First-principles data

PBEsol ΔSCF on r2SCAN+rVV10 geometries gives an F atom (in F5Mo; bonded to Mo, and to Hf of the surface) of reacted MoF6 (split into F5MoO (with O from the slab, on Hf) and F (on Hf)) on hydroxylated m-HfO$_{2}$(001) slab with 7.6 bridge-bonded OH per nm² of surface (adsorbed at a surface density of 0.95 × 10¹⁴ per cm²) (remark: its lab check passed, but had no case like this; other products may be lower) a core-level F 1s binding energy (from the vacuum level of the adsorbate-free surface, calibrated to one measured line) of 689.87 eV.
PBEsol ΔSCF on r2SCAN+rVV10 geometries predicts that an F atom (bonded to Ta of the surface) of reacted CF (split into C (on N and Ta) and F (on Ta)) on TaN(100) (cubic, clean, distorted) (adsorbed at a surface density of 0.65 × 10¹⁴ per cm²) (remark: its lab check passed, but had no case like this; the thin slab distorts; the surface is metastable, as it has a lower form; the slab is probably too thin, so it may be 0.4 eV off; other products may be lower) has a core-level F 1s binding energy (from the Fermi level, calibrated to one measured line) of 684.26 eV.